DFT results

r²SCAN gives the 119Sn Mössbauer spectrum of La2Au6Sn (P-3m1) a Sn IS vs. CaSnO<sub>3</sub> or SnO<sub>2</sub> of 1.81 mm/s, a tin quadrupole splitting Δ of -0.71 mm/s, an electric field gradient V<sub>zz</sub> at Sn of 8.51 ×10²¹ V/m² and a tin electric field gradient (EFG) asymmetry parameter of 0.00.

r²SCAN predicts that the 119Sn Mössbauer effect in TaNb<sub>2</sub>Sn (#40) has a Sn IS vs. CaSnO<sub>3</sub> or SnO<sub>2</sub> of 1.34 mm/s, a tin quadrupole splitting Δ of 0.12 mm/s, an electric field gradient V<sub>zz</sub> at Sn of -1.50 ×10²¹ V/m² and a tin electric field gradient (EFG) asymmetry parameter of 0.20.

r²SCAN predicts that the 119Sn Mössbauer effect in CuPdSnS<sub>4</sub> (#74) has a Sn IS vs. CaSnO<sub>3</sub> or SnO<sub>2</sub> of 1.36 mm/s, a tin quadrupole splitting Δ of 0.46 mm/s, an electric field gradient V<sub>zz</sub> at Sn of -5.53 ×10²¹ V/m² and a tin electric field gradient (EFG) asymmetry parameter of 0.06.

r2SCAN+rVV10 gives the 119Sn Mössbauer effect in tin(II) phenylphosphonate (C<sub>6</sub>H<sub>5</sub>O<sub>3</sub>PSn) (#9) a Sn IS vs. CaSnO<sub>3</sub> or SnO<sub>2</sub> of 3.16 mm/s, a tin quadrupole splitting Δ of 2.11 mm/s, an electric field gradient V<sub>zz</sub> at Sn of -25.2 ×10²¹ V/m² and a tin electric field gradient (EFG) asymmetry parameter of 0.25.